{"compound": "Nb3ReS6Se2", "space_group": "No. 44", "method": "DFT (LDA)", "average DOS within approximately ±0.4 eV of the Fermi level [states/eV per atom]": 0.421}
{"compound": "In2S2ScSi", "space_group": "No. 15", "system": "at p = 2 GPa", "method": "revTPSS", "average DOS within approximately ±0.4 eV of the Fermi level [states/eV per atom]": 0.274}